{"compound": "MoS2Se2W", "space_group": "Pmma", "system": "(100) surface", "method": "r²SCAN+rVV10", "surface formation energy [J/m^2]": 0.19}
{"compound": "IKO3", "space_group": "R3c", "system": "(0001) surface", "method": "r²SCAN", "remark": "may be polar", "surface formation energy [J/m^2]": 0.47}
{"compound": "B6TaV3", "space_group": "Amm2", "system": "(111) surface", "method": "r²SCAN", "surface formation energy [J/m^2]": 2.80}
{"compound": "Ba3KO12Ta4", "space_group": "Im-3m", "system": "(411) surface", "method": "r²SCAN", "surface formation energy [J/m^2]": 1.33}
{"compound": "Bi2CaO4", "space_group": "C2/c", "system": "(110) surface", "method": "r²SCAN", "surface formation energy [J/m^2]": 0.31}
{"compound": "BaLa2S2F4", "space_group": "I4/mmm", "system": "(110) surface", "method": "r²SCAN", "remark": "may be polar", "surface formation energy [J/m^2]": 1.35}
{"compound": "In4Se10TiZr", "space_group": "P1", "system": "(001) surface", "method": "r²SCAN+rVV10", "surface formation energy [J/m^2]": 0.30}
{"compound": "Cd4GaHg2Li", "space_group": "I4/mcm", "system": "(211) surface", "method": "r²SCAN", "surface formation energy [J/m^2]": 0.49}